{"formula": "V_In near the interface of coherently strained In0.5Ga0.5As on InP(001)", "case": "in the InP, 0.8 Å away from interface 1, site bonded to 2 arsenic and 2 phosphorus atoms", "xc": "HSE06", "remark": "one site in one model; the defect moves or rebonds away from this site", "net spin moment of the cell at charge +1 [μB]": 0.00, "shortest P-P distance across the vacancy in charge state +1 [Å]": 2.25}
{"formula": "interstitial C near the interface of SiO2 on the polar faces of 4H-SiC (model 3)", "case": "0.6 Å into the amorphous SiO2 from interface 2, the C face, (000-1), of 4H-SiC against SiO2, bonded to 1 C + 1 O at charge +2, bonded to 1 C + 1 H + 1 O + 1 Si at charge -2", "xc": "HSE06", "remark": "one site in one model", "net spin moment of the cell at charge +2 [μB]": 0.00, "nearest-neighbor distance of the C atom, to O, charge state +2 [Å]": 1.135, "IAO partial charge on C (charge state +2) [e]": 0.53}
{"formula": "one H atom on free-standing monolayer 1H-MoS2 lacking two S atoms, one from each face and as near each other as possible", "case": "at its landing site", "xc": "rev-vdW-DF2 on r²SCAN+rVV10 geometries", "net spin magnetisation [μB]": 1}
{"formula": "As-vacancy defect near the interface between Al2O3 and In0.5Ga0.5As(110)", "case": "IF 2, lower (110) In0.5Ga0.5As face against Al2O3, depth 9.1 Å in In0.5Ga0.5As, NN: 2 Ga, 2 In", "xc": "HSE06", "remark": "one site in one model", "net spin moment of the cell at charge -2 [μB]": 1, "shortest Ga-In distance across the vacancy in charge state -2 [Å]": 2.73, "Hirshfeld spin population of the most spin-polarized atom, In, charge state -2 [μB]": 0.20}
{"formula": "O_i point defect near the interface of a-Al2O3 on a-In3GaZn2O8", "case": "interface 2, 3.4 Å into a-In3GaZn2O8, bonds to 1 In + 1 O + 1 Zn (q = 0) and to 1 In + 2 Zn (q = -2)", "xc": "HSE06", "remark": "one site in one model", "net spin moment of the cell at charge 0 [μB]": 0.00, "distance from the O atom to its nearest bonded neighbour, O, charge state 0 [Å]": 1.443, "IAO partial charge on O (charge state 0) [e]": -0.54}
{"formula": "one Ne atom on free-standing graphene with a divacancy whose 4 rim atoms each carry one H", "case": "in the physisorbed state", "xc": "r²SCAN+rVV10", "net spin magnetisation [μB]": 0.00}
{"formula": "interstitial H near the interface of SiO2 on Si(110)", "case": "0.3 Å into the Si from interface 1, bonded to 1 Si at charge +1, bonded to 1 Si at charge -1", "xc": "HSE06", "remark": "one site in one model", "net spin moment of the cell at charge +1 [μB]": 0.00, "nearest-neighbor distance of the H atom, to Si, charge state +1 [Å]": 1.479, "IAO partial charge on H (charge state +1) [e]": -0.08}
{"formula": "oxygen vacancy with an added chlorine atom near the interface of orthorhombic HfO2(100) deposited on amorphous SiO2", "case": "in o-HfO2, 0.3 Å away from interface 1", "xc": "HSE06", "remark": "one site in one model", "net spin moment of the cell at charge -1 [μB]": 0.00, "nearest-neighbor distance of the Cl atom, to Hf, charge state -1 [Å]": 2.502, "IAO partial charge on Cl (charge state -1) [e]": -0.26}
{"formula": "O interstitial defect near the Al2O3–Al0.25Ga0.75N(0001) interface", "case": "5.9 Å into the Al0.25Ga0.75N from interface 1, the Ga face, (0001), of Al0.25Ga0.75N against Al2O3, bonded to 1 Al + 3 Ga at charge +2, bonded to 1 Al + 2 Ga at charge -2", "xc": "HSE06", "remark": "one site in one model; its depth differs with its charge", "net spin moment of the cell at charge -2 [μB]": 0.00, "nearest-neighbor distance of the O atom, to Al, charge state -2 [Å]": 1.771, "IAO partial charge on O (charge state -2) [e]": -0.89}
{"formula": "near-interfacial V_O defect with one N atom added, a-SiO2 on a-InGaZnO4, model #2", "case": "in the amorphous InGaZnO4, 1.3 Å away from interface 2", "xc": "HSE06", "remark": "one site in one model", "net spin moment of the cell at charge +5 [μB]": 0.00, "nearest-neighbor distance of the N atom, to O, charge state +5 [Å]": 1.227, "IAO partial charge on N (charge state +5) [e]": 0.37}
{"formula": "nitrogen-vacancy–fluorine complex near the interface of Si3N4-capped polar GaN", "case": "6.0 Å inside GaN from interface 2, Si3N4/GaN on the (000-1) N face", "xc": "HSE06", "remark": "one site in one model", "net spin moment of the cell at charge +1 [μB]": 1, "nearest-neighbor distance of the F atom, to Ga, charge state +1 [Å]": 2.035, "IAO partial charge on F (charge state +1) [e]": -0.42, "Hirshfeld spin population of the most spin-polarized atom, Ga, charge state +1 [μB]": 0.34}
{"formula": "O vacancy near the Si4O5N2-on-Si(001) interface after F addition to the defect", "case": "in the silicon, 0.6 Å away from interface 2", "xc": "HSE06", "remark": "one site in one model", "net spin moment of the cell at charge 0 [μB]": 1, "nearest-neighbor distance of the F atom, to Si, charge state 0 [Å]": 1.587, "IAO partial charge on F (charge state 0) [e]": -0.53, "Hirshfeld spin population of the most spin-polarized atom, Si, charge state 0 [μB]": 0.49}